At the r2SCAN level, interstitial Si in zinc blende Si0.5Ge0.5 (ordered alloy, ground-state structure in each charge state) (remark: not checked against measurements) shows a V_rel (q = 0) of 15.2 Å^3, a lower bound over defect orientations of the formation energy change per unit tensile biaxial strain in the (001) plane, defect charge 0 of -134 meV/%, a largest (most positive or least negative) strain derivative of the formation energy among defect orientations, (001) biaxial tension, q = 0 of -88 meV/%, a strain derivative of the defect formation energy for uniaxial stress along [110] (tensile strain positive), charge state 0, minimum over defect orientations of -119 meV/% and a dE_f/dε for uniaxial stress ∥ [110] (ε > 0 in tension, q = 0, max. over orientations) of -10 meV/%.
According to DD-r²SCAN, a complex of interstitial O and an interstitial H atom in monoclinic zirconia (P2_1/c) (lowest-energy configuration for each charge state) (remark: not checked against measurements) has a trace of the relaxation volume tensor for q = -1, EF at the VBM of 5.7 Å^3, a defect relaxation volume in charge state -1 at EF = E_CBM of 5.4 Å^3, a rate of change of the formation energy with equibiaxial tensile strain in (001), charge -1, Fermi level at the top of the valence band of -1 meV/% and a first derivative of the defect formation energy with respect to tensile strain, [100] uniaxial stress, q = -1, Fermi level pinned at the top of the valence band of -14 meV/%.
At the HSEsol level, a complex of substitutional Li on the Zn site and substitutional Hf on the In site in IGZO (InGaZnO4) (P2/m) (ordered cation arrangement, most stable geometry at each charge q) (remark: not checked against measurements) shows a V_rel (q = 0) of -3.8 Å^3, a formation energy sensitivity to equibiaxial tensile strain in the (001) plane for the defect with charge 0, ∂E_form/∂ε of 5 meV/% and a strain coefficient of the formation energy for uniaxial stress along [100], tension positive, charge state q = 0 of -12 meV/%.
At the r2SCAN level, a complex of substitutional Ge on the Al site and substitutional C on the N site in 2H-aluminum nitride (lowest-energy configuration for each charge state) (remark: not checked against measurements) shows a trace of the relaxation volume tensor for q = +1, EF at the VBM of 4.4 Å^3, a defect relaxation volume in charge state +1 at EF = E_CBM of 11.1 Å^3, a rate of change of the formation energy with equibiaxial tensile strain in (001), charge +1, Fermi level at the top of the valence band of -31 meV/%, a strain sensitivity of the defect formation energy under [100] uniaxial tensile stress, signed minimum over orientations (q = +1, Fermi level at VBM) of -14 meV/% and a max ∂E_form/∂ε for [100] uniaxial stress, tension positive, maximum taken over orientations, charge state q = +1, εF = VBM of -9 meV/%.
At the r2SCAN level, substitutional Pt on the Mo site in alpha-molybdenum disilicide (remark: not checked against measurements) shows a defect relaxation volume of 2.4 Å^3, a biaxial strain coefficient of the formation energy, (001) plane, tensile strain positive of -108 meV/% and a strain derivative of the defect formation energy under uniaxial tension along [100] of -41 meV/%.
At the RPBE level, substitutional Cd in tungsten (W) (Im-3m) (remark: the same calculation in PBEsol missed its lab check) shows a defect relaxation volume of 3.1 Å^3, a biaxial strain coefficient of the formation energy, (110) plane, tensile strain positive of -67 meV/% and a strain derivative of the defect formation energy under uniaxial tension along [100] of -25 meV/%.
According to r2SCAN, an interstitial O atom in Re2Al (I4/mmm) has a point-defect relaxation volume from a 216-site supercell calculation of 6.4 Å^3, a shortest defect–Al distance of 1.79 Å and a Bader net charge of the oxygen atom forming the defect of -1.59 e.
According to r2SCAN, F hopping between interstitial positions in titanium disilicide (TiSi2) (Cmcm) (highest saddle point for diffusion in the (010) plane, F coordinated by 2 Si and 1 Ti) (remark: rough, from a coarse k-mesh) has a defect relaxation volume of 15.9 Å^3.
At the r2SCAN level, substitutional Ru on the In site in bixbyite indium oxide (Ia-3) (lowest-energy configuration for each charge state) (remark: not checked against measurements) shows a trace of the relaxation volume tensor for q = +1, EF at the VBM of -5.5 Å^3 and a defect relaxation volume in charge state +1 at EF = E_CBM of -0.1 Å^3.
At the r2SCAN level, N substituting for Ni in an off-center position in nickel monoaluminide (NiAl) (Pm-3m) shows a point-defect relaxation volume from a 216-site supercell calculation of 1.8 Å^3, a shortest defect–Ni distance of 1.91 Å, a displacement of the N defect atom from its site center of 1.26 Å and a Bader net charge of the nitrogen atom forming the defect of -2.32 e.
According to r2SCAN, substitutional Se on the C site in 4H-silicon carbide (lowest-energy configuration for each charge state) (remark: not checked against measurements) has a trace of the relaxation volume tensor for q = +1, EF at the VBM of 14.2 Å^3, a defect relaxation volume in charge state +1 at EF = E_CBM of 14.5 Å^3, a rate of change of the formation energy with equibiaxial tensile strain in (001), charge +1, Fermi level at the top of the valence band of -410 meV/%, a strain sensitivity of the defect formation energy under [100] uniaxial tensile stress, signed minimum over orientations (q = +1, Fermi level at VBM) of -168 meV/% and a max ∂E_form/∂ε for [100] uniaxial stress, tension positive, maximum taken over orientations, charge state q = +1, εF = VBM of -156 meV/%.
According to r2SCAN, Al on Zr's site in Zr3Al (Pm-3m) has a point-defect relaxation volume from a 108-site supercell calculation of -6.2 Å^3 and a Bader charge on the Al antisite of -0.65 e.